First-principles data

PdAlIrO₆ (P3̄1c, No. 163)
functional: r²SCAN
formation energy: -1.3 eV atom⁻¹

Na₆UMo₄O₁₈ (P1̄, No. 2)
functional: r2SCAN with spin–orbit coupling
valence-band spin splitting: 0.00 meV
valence-band spin-splitting constant: 0.00 eV Å
energy separation of the spin-split conduction bands: 0.00 meV
k-linear conduction-band spin-splitting coefficient: 0.00 eV Å